Computed values

1. tetragonal Hf0.5Zr0.5O2:Ce (P42/nmc, Ce at 6.25% of cations), epitaxially strained to the (001) plane of the polar phase at 0% biaxial strain, in its own lowest-energy orientation, single Hf15Zr15Ce2O64 SQS: PBEsol (remark: not checked against measurements) computed band-gap energy (counting any defect levels) 2.4 eV
2. wz-AlN with a cation-site Lu concentration of 16.7%, (0001) layer, +1% biaxial strain, one quasi-random Al40Lu8N48 structure, lowest polarization-inversion path found with no constraint on the path, 48 formula units: LDA (remark: not checked against measurements) barrier height for polarization switching 72.6 meV per formula unit
3. vaporization of 1/2 Mn2(CO)10(s) as MnC5O5(g), C2/c molecular crystal with 2 formula units in the primitive unit cell: PBE0-D4//rev-vdW-DF2 (remark: the same calculation in rev-vdW-DF2 missed its lab check on differences between like compounds) magnitude of the static lattice energy (vibrations neglected) 125.6 kJ mol⁻¹, enthalpy change on sublimation at 298 K 119.1 kJ mol⁻¹
4. bare cubic TaN(100), distorted, B atom (in B2H6; bonded to 3 H, and to N and Ta of the surface) of reacted B2H6 (rearranged), coverage 0.65 per nm²: RPBE ΔSCF on r2SCAN+rVV10 geometries (remark: not checked against measurements; the thin slab distorts; the surface is metastable, as it has a lower form; the slab is probably too thin, so it may be 0.4 eV off; other products may be lower) vacuum-referenced B 1s binding-energy shift (work function of the adsorbate-free surface added) vs. gas-phase B2H6 (B bonded to 4 H and B) -2.94 eV
5. HfO2 (Pca2₁) doped with Si at 6.25% of the cation sublattice, epitaxially strained to the (111) plane of the polar phase at 0% biaxial strain, in its own lowest-energy orientation, single Hf30Si2O64 SQS: PBEsol (remark: not checked against measurements) energy relative to the polar orthorhombic Pca2_1 film 0.0 meV per formula unit
6. amorphous In-Ga-Zn oxide (In:Ga:Zn = 2:2:1), O atom (bonded to 3 Ga at 1.81 to 1.90 Å), defect-free, quenched sample 2: r2SCAN with semicore states (remark: such values missed their lab check; a learned potential made the glass) C_Q (e²qQ/h) of ¹⁷O 5.88 MHz
7. the aqueous reaction HCl + Nb(O)(OH)2(ONb(O)(OH)2) → Nb(O)Cl(OH)2 + Nb(O)(OH)3, undissociated molecules at 1 mol/L in pure water, no explicit solvent: DLPNO-CCSD(T)/CBS//B3LYP-D4 plus ωB97M-V/SMD solvation (remark: checked against only a few measurements) free-energy change ΔG from reactants to products at 25 °C -12.5 kJ mol⁻¹
8. reactant complex of the gas-phase oxidative addition RhCp + CH3OH → RhH(CH3O)Cp, S = 1: r2SCAN-D4//ωB97X-D3(BJ) (remark: not checked against measurements) enthalpy at 298 K with respect to the infinitely separated reactants -79.4 kJ mol⁻¹
9. Ta2AlC in P63/mmc, W on Ta's site: r2SCAN W magnetic moment 0.0 μ_B, relaxation volume -2.3 Å³, shortest W-C interatomic distance 2.14 angstrom
10. clean Ru(0001) surface, (1-ethyl-1,4-cyclohexadiene)(ethylbenzene)ruthenium adsorbed, 1.01 nm² of surface per supercell: optB88-vdW//r2SCAN+rVV10 (remark: not checked against measurements; crowded by its periodic images; the adsorbed molecule has a nearly broken bond) adsorption energy for molecular (undissociated) adsorption, negative if favorable -2.79 eV
11. monoclinic HfO2, space group P21/c, epitaxially strained to the (011) plane of the polar phase at -1% biaxial strain, in its own lowest-energy orientation: r2SCAN+rVV10 mean qB(Hf) 2.73 e, mean qB(O) -1.37 e
12. gas-phase dissociation TiCl3(OtBu) → TiCl2(OtBu) + Cl: r2SCAN-D4//ωB97X-D3(BJ) (remark: not checked against measurements) bond strength (BDE, 0 K) 4.32 eV
13. short-circuited capacitor of tetragonal P4mm KNbO3(001) with VN(001) electrodes, 17 cation planes thick, ending in NbO2, rock-salt VN strained to fit the film, abrupt single-domain model: PBEsol on r2SCAN+rVV10 geometries (remark: the same calculation in r2SCAN+rVV10 missed its lab check; sensitive to the k-mesh; carriers spilled into the film in r2SCAN+rVV10, so barriers and fields reflect a pinned band edge, not the interface; includes any change in the interface's bonding) ΔφBn on switching P from pointing toward the electrode to pointing away from it 0.03 eV
14. LiPd in P-6m2, after r2SCAN structural relaxation: PBEsol + Boltzmann transport with a constant mean free path (remark: the same calculation in r2SCAN missed its lab check; so anisotropic that a polycrystal's value can lie far from the mean) ordinary Hall coefficient for B ∥ a and ωcτ ≪ 1 at 295 K (RH < 0 for electrons) -2.13 ×10⁻¹⁰ m³/C, low-field ordinary Hall coeff. (295 K, B ∥ c, n-type negative) 0.778 ×10⁻¹⁰ m³/C, ordinary Hall effect (OHE) coefficient averaged over orientations at 295 K (weak field, negative for electrons) -1.16 ×10⁻¹⁰ m³/C
15. La2Zn3Ge6 in Cmcm, structure optimized with r2SCAN, axes chosen so that b > a > c: r2SCAN (ρ₀λ)_a, constant mean free path 32.7 ×10⁻¹⁶ Ω m², resistivity–mean free path product for transport along b, constant-λ approximation 98.8 ×10⁻¹⁶ Ω m², product of bulk resistivity and electron mean free path for current along c, with constant mean free path 32.8 ×10⁻¹⁶ Ω m², ρ×λ figure of merit (constant mean free path, from the isotropic average of the conductivity tensor) 42.1 ×10⁻¹⁶ Ω m²
16. amorphous In-Ga-Zn oxide (In:Ga:Zn = 3:2:1), In atom (bonded to 6 O; 3.07 Å from the defect) at interstitial H (charge +1; as a hydroxyl; nearest metals Ga at 2.4 Å, In at 2.6 Å, In at 2.9 Å, In at 2.9 Å and In at 3.1 Å): LAK on r2SCAN geometries (remark: such values missed their lab check, which had only other elements; a learned potential made the glass; includes a lasting rearrangement of the glass) QCC C_Q for In-115 289 MHz
17. amorphous In-Ga-Zn oxide (In:Ga:Zn = 4:2:3), Zn atom (bonded to 4 O; 3.86 Å from the defect) at an O vacancy holding two H (charge 0; as two H on metals; the missing O was bonded to 3 In; nearest metals In at 1.9 Å, In at 2.2 Å, In at 2.3 Å, Zn at 2.9 Å and Zn at 3.2 Å): HSE06 on r2SCAN geometries (remark: such values missed their lab check; a learned potential made the glass) QCC C_Q for Zn-67 -31.0 MHz
18. single Sc atom on freestanding 1H-phase TaS2 monolayer with two S vacancies on opposite faces at nearest sites, at the highest point of the minimum-energy path through the sheet: rev-vdW-DF2 distance from the sheet's mid-plane 1.89 angstrom, QB(Sc) 1.45 e, m_Hirshfeld(Sc) 0.00 μ_B, total spin moment of the cell 0 μ_B, nearest-neighbour Sc–S distance 2.49 angstrom, nearest-neighbour Sc–Ta distance 3.12 angstrom
19. bare Rh(111), N atom (in C6H18N3Sn; bonded to 2 C and Sn) of reacted Sn(NMe2)4 (split into C6H18N3Sn (on Rh) and C2H6N (on Rh)), coverage 1.01 per nm²: RPBE ΔSCF on r2SCAN+rVV10 geometries (remark: not checked against measurements; other products may be lower; the hole is probably overscreened in this small cell; a charge-transfer final state, so the main line may lie higher) N 1s core-electron binding energy shift (ΔCEBE) relative to N attached to 2 C and one Sn in gaseous TDMASn, corrected by adding the work function of the surface without adsorbates -0.39 eV
20. an adatom of Sn on free-standing monolayer SnO: dielectric-dependent range-separated hybrid r2SCAN (remark: a further charge may be stable; a charge is only barely stable) preferred charge state when the Fermi level lies at the middle of the band gap 0.00 e, most positive thermodynamically stable charge 1 e, smallest stable q (signed) -2 e
21. gaseous Ir(acac)(chd), name: (acetylacetonato)(1,3-cyclohexadiene)iridium: binary-encounter-Bethe (BEB) theory on Hartree-Fock orbitals with an ωB97M-V threshold (remark: not checked against measurements; Hartree-Fock's electronic state may differ from DFT's) maximum total electron ionization cross section σ_max 34.5 Å², electron energy at the ionization cross section maximum 78 eV
22. amorphous In-Ga-Zn oxide (In:Ga:Zn = 1:3:2), O vacancy holding one H (charge 0; as H on metal; the missing O was bonded to 3 Ga; nearest metals Ga at 1.8 Å, Ga at 1.8 Å, Ga at 2.0 Å, Ga at 3.5 Å and Zn at 3.5 Å): r2SCAN (remark: not checked against measurements; a learned potential made the glass; it may ionize in a larger cell; this form is never the stable one in HSE06) RMS field spread σB of the whole In, Ga and H EPR hyperfine pattern about its center of gravity 78.3 mT, rms width of the whole ESR spectrum from In, Ga and H hyperfine coupling with the dominant nucleus omitted 49.9 mT, unpaired-spin participation ratio relative to the cell size (about 170 atoms) 0.054
23. isolated neutral Cr–Ta atom pair, lowest-lying state found, unrestricted orbitals: scalar-relativistic MP2 (remark: unlike r2SCAN's) number of spin-up minus spin-down electrons with the atoms 0.4 Å apart 1
24. Fe⁺ production in the gas phase through e⁻ + FeS → Fe⁺ + S + 2e⁻: r2SCAN-D4//ωB97X-D3(BJ) (remark: not checked against measurements; a ground state's spin is unsure) 0 K thermochemical limit for the reaction 11.65 eV